| Crystal | System | Method | Result |
|---|---|---|---|
| gaseous Si(iPr)F2⁻ | singlet, anion of: difluoro(isopropyl)silicon | ωB97X-D3(BJ) | r(Si-C) (center to ligand) 1.952 angstrom; r(Si-F) (center to ligand) 1.690 angstrom; C–Si–F valence angle 96 °; fluorine–silicon–fluorine angle 98 ° |
| transition state of the gas-phase ligand metathesis of SiH(CH3)3 with Si2H6 yielding SiH2(CH3)2 and CH3SiH2SiH3 | singlet path | ωB97X-D3(BJ) | distance between the Si and C atoms of the bond being broken 2.14 angstrom; MBO of the breaking Si–C bond 0.56; distance between the Si and H atoms of the bond being broken 1.67 angstrom; MBO of the breaking Si–H bond 0.45; forming Si–H bond length 1.72 angstrom; MBO of the forming Si–H bond 0.41 |
| gaseous Si(iPr)Cl2 | name: dichloro(isopropyl)silicon | ωB97X-D3(BJ) | r(Si-C) (center to ligand) 1.883 angstrom; r(Si-Cl) (center to ligand) 2.059 angstrom; C–Si–Cl valence angle 109 °; chlorine–silicon–chlorine angle 108 ° |
| gas-phase TS for protolytic formation of SiCl(CH3)2(OCH3) from SiCl(CH3)3 and CH3OH with release of CH4 | singlet path | ωB97X-D3(BJ) | distance between the Si and C atoms of the bond being broken 2.21 angstrom; MBO of the breaking Si–C bond 0.69; distance between the H and O atoms of the bond being broken 1.10 angstrom; MBO of the breaking H–O bond 0.56; forming Si–O bond length 1.82 angstrom; MBO of the forming Si–O bond 0.71 |
| gaseous SiMe(NC4H8)⁺ | doublet, cation of: methyl(pyrrolidino)silicon | ωB97X-D3(BJ) | r(Si-C) (center to ligand) 1.852 angstrom; R_Si–N 1.640 angstrom; C–Si–N valence angle 119 ° |
| gaseous SiMe2(SiH3) | name: dimethyl(silyl)silicon | ωB97X-D3(BJ) | r(Si-C) (center to ligand) 1.881 angstrom; r(Si-Si) 2.321 angstrom; C-Si-C angle (at the central atom) 110 degrees; C-Si-Si angle (at the central atom) 113 degrees |
| intermediate in the aqueous oxidation of the Si-C bond of Si(OH)3-CH3 (a cluster model of a low-k organosilicate) by H2O2 with F⁻ | 3 further explicit waters, etchant at 1 mol/L, its parts already together, multistep oxidation; at this point: adduct | B3LYP-D4/C-PCM | internuclear distance of the scissile Si–C bond to the leaving group 1.875 angstrom |
| the transition state of the gas-phase reaction CoCp(CO)2 + Si(CH3)(OSiH3)3 → Co(CH3)(CO)2 + Si(OSiH3)3(cyclo[CHCHCHCHCH]) | triplet path; second reactant: a molecular model of a methyl; surface modeled: a low-k organosilicate | ωB97X-D3(BJ) | forming Si–C bond length 1.99 angstrom; MBO of the forming Si–C bond 0.75 |
| gaseous Si(tBu)F2 | name: (tert-butyl)difluorosilicon | ωB97X-D3(BJ) | r(Si-C) (center to ligand) 1.895 angstrom; r(Si-F) (center to ligand) 1.607 angstrom; C–Si–F valence angle 108 °; fluorine–silicon–fluorine angle 106 ° |
| transition state of the gas-phase ligand metathesis of Ga(CH3)3 with SiH(CH3)3 yielding GaH(CH3)2 and Si(CH3)4 | singlet path | ωB97X-D3(BJ) | forming Si–C bond length 2.44 angstrom; MBO of the forming Si–C bond 0.42 |
| second transition state in the aqueous cleavage of the Si-C bond of SiF3-CH3 (a cluster model of a low-k organosilicate) by acid hydrolysis with H3O⁺ | 6 further explicit waters, etchant at 1 mol/L, associative path; at this point: Si-C breaks and H transfer | B3LYP-D4/C-PCM | internuclear distance of the scissile Si–C bond to the leaving group 2.042 angstrom; imaginary frequency magnitude 1130 1/cm |
| transition state of the gas-phase ligand metathesis of AlH(CH3)2 with SiCl4 yielding AlH(CH3)Cl and SiCl3CH3 | singlet path | ωB97X-D3(BJ) | forming Si–C bond length 2.37 angstrom; MBO of the forming Si–C bond 0.49 |